DFT results

ZrRhNiCu in Pmmm, +3% uniaxial strain along [001] by PBEsol+DMFT -> calculated band gap 0.0 eV
W2AlGaS8 in Cm by rev-vdW-DF2 -> calculated band gap 0.0 eV
Ag3BiTe4 in I-42m by TM -> calculated band gap 0.0 eV
Ba2ZnCuAl6 in R-3m by r²SCAN -> calculated band gap 0.0 eV